HSE06 on r2SCAN geometries gives an O atom (bonded to 2 In and 2 Zn; 2.45 Å from the defect) at an O vacancy holding one H (charge -1; as H on metal; the missing O was bonded to 4 In; nearest metals In at 2.0 Å, In at 2.0 Å, In at 2.5 Å, In at 2.5 Å and Zn at 3.4 Å) in amorphous mixed oxide of indium, gallium and zinc in the atomic proportions 10:1:1 (remark: such values missed their lab check; a learned potential made the glass; it may ionize in a larger cell; metals trap two of the electrons, and in HSE06 such forms are almost never as stable as charge +1) an electric quadrupole coupling constant C_Q of the O-17 nucleus of -2.14 MHz.
r2SCAN with semicore states predicts that an O atom (bonded to 1 Ga and 3 Zn at 1.87 to 2.27 Å) in gallium zinc oxide (amorphous, 1 Ga per 5 Zn) (sample 5, generated by quenching, no defect introduced) (remark: such values missed their lab check; a learned potential made the glass) has an electric quadrupole coupling constant C_Q of the O-17 nucleus of -3.31 MHz.
HSE06 on r2SCAN geometries gives an O atom (bonded to 1 In and 2 Ga; 2.87 Å from the defect) at an O vacancy holding one H (charge +1; as H on metal; the missing O was bonded to 1 In, 2 Ga and 1 Zn; nearest metals Ga at 1.8 Å, Zn at 2.1 Å, Ga at 2.3 Å, In at 2.4 Å and Ga at 3.5 Å) in amorphous mixed oxide of indium, gallium and zinc in the atomic proportions 1:4:1 (remark: such values missed their lab check; a learned potential made the glass) an electric quadrupole coupling constant C_Q of the O-17 nucleus of 5.96 MHz.
r2SCAN gives an O atom (bonded to 1 Ga and 2 Zn; to 1 Ga and 3 Zn without the defect; 2.49 Å from the defect) at an O vacancy (charge +2; the missing O was bonded to 1 In, 1 Ga and 2 Zn; nearest metals Ga at 2.2 Å, Zn at 2.2 Å, Zn at 2.3 Å, In at 2.5 Å and Zn at 2.9 Å) in amorphous mixed oxide of indium, gallium and zinc in the atomic proportions 1:3:6 (remark: such values missed their lab check; a learned potential made the glass) an electric quadrupole coupling constant C_Q of the O-17 nucleus of 4.08 MHz and an asymmetry parameter of the nuclear quadrupole interaction of 0.19.
LAK on r2SCAN geometries gives an O atom (bonded to 1 In, 1 Ga and 1 Zn; 3.43 Å from the defect) at an O vacancy (charge +2; the missing O was bonded to 1 In and 2 Ga; nearest metals Ga at 2.4 Å, In at 2.5 Å, Ga at 3.4 Å, In at 3.4 Å and Ga at 3.4 Å) in amorphous mixed oxide of indium, gallium and zinc in the atomic proportions 2:3:1 (remark: such values missed their lab check; a learned potential made the glass; includes a lasting rearrangement of the glass) an electric quadrupole coupling constant C_Q of the O-17 nucleus of 4.33 MHz.
r2SCAN with semicore states gives an O atom (bonded to 1 Ga and 2 Zn at 1.87 to 1.96 Å) in gallium zinc oxide (amorphous, 1 Ga per 2 Zn) (sample 5, generated by quenching, no defect introduced) (remark: such values missed their lab check; a learned potential made the glass) an electric quadrupole coupling constant C_Q of the O-17 nucleus of 3.57 MHz.
LAK on r2SCAN geometries gives an O atom (bonded to 1 In and 2 Ga; 3.99 Å from the defect) (the higher in coupling of 2 such) at interstitial H (charge +1; as a hydroxyl; nearest metals Ga at 2.4 Å, Ga at 2.6 Å, Ga at 2.7 Å, In at 2.8 Å and In at 2.9 Å) in indium gallium oxide (amorphous, 1 In per 5 Ga) (remark: such values missed their lab check; a learned potential made the glass) an electric quadrupole coupling constant C_Q of the O-17 nucleus of 5.15 MHz.
LAK on r2SCAN geometries predicts that an O atom (of a hydroxyl; neighbours Zn at 1.85 Å (which has 4 O), Zn at 1.95 Å (3 O); H at 0.988 Å; 0.99 Å from the defect) at interstitial H (charge -1; as a hydroxyl; nearest metals Zn at 2.3 Å, Ga at 2.4 Å, Ga at 2.5 Å, Zn at 2.6 Å and Ga at 3.3 Å) in gallium zinc oxide (amorphous, 2 Ga per 1 Zn) (remark: such values missed their lab check; a learned potential made the glass; it may ionize in a larger cell; metals trap two of the electrons) has an electric quadrupole coupling constant C_Q of the O-17 nucleus of 5.50 MHz and an asymmetry parameter of the nuclear quadrupole interaction of 0.78.
HSE06 on r2SCAN geometries predicts that an O atom (bonded to 4 In; 2.52 Å from the defect) at an O vacancy holding one H (charge +1; as H on metal; the missing O was bonded to 3 In; nearest metals In at 1.9 Å, In at 2.0 Å, In at 2.1 Å, Zn at 3.5 Å and In at 3.5 Å) in indium zinc oxide (amorphous, 5 In per 1 Zn) (remark: such values missed their lab check; a learned potential made the glass; the sign means little, as η is near 1) has an electric quadrupole coupling constant C_Q of the O-17 nucleus of -2.52 MHz.
r2SCAN gives an O atom (bonded to 4 In; 3.66 Å from the defect) at two interstitial H from a split H2 (charge 0; as one H on metal and a hydroxyl; the metals nearest to either H are In at 1.7 Å, In at 2.7 Å, In at 2.8 Å, In at 2.9 Å and In at 3.2 Å) in a-In2O3 (remark: such values missed their lab check; a learned potential made the glass; includes a lasting rearrangement of the glass) an electric quadrupole coupling constant C_Q of the O-17 nucleus of 2.20 MHz and an asymmetry parameter of the nuclear quadrupole interaction of 0.38.
r2SCAN gives an O atom (neighbours Ga at 1.85 Å (which has 4 O), Ga at 1.94 Å (5 O), In at 2.09 Å (5 O); 2.83 Å from the defect) at an O vacancy holding one H (charge +1; as H on metal; the missing O was bonded to 3 In; nearest metals In at 2.2 Å, In at 2.5 Å, In at 2.6 Å, In at 2.8 Å and Ga at 3.0 Å) in indium gallium oxide (amorphous, 3 In per 1 Ga) (remark: such values missed their lab check; a learned potential made the glass) an electric quadrupole coupling constant C_Q of the O-17 nucleus of 5.65 MHz and an asymmetry parameter of the nuclear quadrupole interaction of 0.07.
LAK on r2SCAN geometries predicts that an O atom (bonded to 3 Ga at 1.85 to 2.07 Å) in amorphous Ga-Zn oxide (Ga:Zn = 5:1) (defect-free, quenched sample 6) (remark: such values missed their lab check; a learned potential made the glass) has an electric quadrupole coupling constant C_Q of the O-17 nucleus of 4.82 MHz.
r2SCAN predicts that an O atom (bonded to 2 In and 2 Ga; to 1 In and 2 Ga without the defect; 2.27 Å from the defect) at an O vacancy with one H 3.2 Å away (charge -1; as H on metal; the missing O was bonded to 1 In and 2 Ga; the metals nearest to the vacant site are In at 1.7 Å, Ga at 1.7 Å, Ga at 2.2 Å, Ga at 2.6 Å and Ga at 3.5 Å) in indium gallium oxide (amorphous, 1 In per 1 Ga) (remark: such values missed their lab check; a learned potential made the glass; metals trap two of the electrons, and in HSE06 such forms are almost never as stable as charge +1; includes a lasting rearrangement of the glass) has an electric quadrupole coupling constant C_Q of the O-17 nucleus of -2.16 MHz and an asymmetry parameter of the nuclear quadrupole interaction of 0.71.
LAK on r2SCAN geometries gives an O atom (bonded to 2 In and 1 Ga at 1.83 to 2.12 Å) in indium gallium oxide (amorphous, 1 In per 2 Ga) (sample 4, generated by quenching, no defect introduced) (remark: such values missed their lab check; a learned potential made the glass) an electric quadrupole coupling constant C_Q of the O-17 nucleus of 5.31 MHz.
HSE06 on r2SCAN geometries predicts that an O atom (bonded to 4 Ga; to 3 Ga without the defect; 3.77 Å from the defect) at an O vacancy with one H 2.4 Å away (charge -1; as H on metal; the missing O was bonded to 4 Ga; the metals nearest to the vacant site are Ga at 1.2 Å, Ga at 1.5 Å, Ga at 3.2 Å, Ga at 3.4 Å and Ga at 3.4 Å) in a-Ga2O3 (remark: such values missed their lab check; a learned potential made the glass; metals trap two of the electrons) has an electric quadrupole coupling constant C_Q of the O-17 nucleus of 2.87 MHz.
r2SCAN gives an O atom (bonded to 2 In and 1 Ga; 3.77 Å from the defect) at interstitial H (charge -1; as H on metal; nearest metals In at 1.8 Å, Ga at 2.5 Å, Ga at 2.8 Å, Ga at 2.9 Å and Ga at 3.0 Å) in indium gallium oxide (amorphous, 2 In per 1 Ga) (remark: such values missed their lab check; a learned potential made the glass; usually not the lowest form at this charge; includes a lasting rearrangement of the glass) an electric quadrupole coupling constant C_Q of the O-17 nucleus of 3.94 MHz and an asymmetry parameter of the nuclear quadrupole interaction of 0.21.